Computed values

| Crystal | Symmetry | Method | Formation enthalpy [eV atom⁻¹] |
|---|---|---|---|
| hexagonal zinc indium sulfide | P63mc, #186 | GGA-PBE | -0.58 |
| LaB7C | P-3m1 | r²SCAN | -0.30 |
| CaH2B2O5 | Pmn21, #31 | r2SCAN+rVV10 | -2.32 |
| RbC8I | Imm2, #44 | rev-vdW-DF2 | -0.25 |
| Hf2(CN2)N2 | P-3m1, #164 | r2SCAN+rVV10 | -1.34 |
| La5SbSe4 | I4/mmm | r2SCAN+rVV10 | -2.11 |
| MgTa3H5 | Cm, #8 | r²SCAN | -0.22 |
| LuZnSn | P63/mmc | r²SCAN | -0.55 |
| LiTiIrSn | F-43m, #216 | r²SCAN | -0.76 |
| ReGa2Sn | P42/mnm | GGA-PBE | 0.02 |
| FeMoCl6 | P-62m | r2SCAN+U+rVV10 | -1.13 |
| Li3Mn2SnAs | P4mm, #99 | r²SCAN | -0.47 |
| Ta2Be2B2H | P-6m2, #187 | r²SCAN | -0.47 |
| CaFe2B6 | Immm, #71 | r²SCAN | -0.35 |
| Cs5InSn3 | P21/m | r²SCAN | -0.30 |
| Bi2AuO4Br | I4/mcm, #140 | r2SCAN+rVV10 | -0.94 |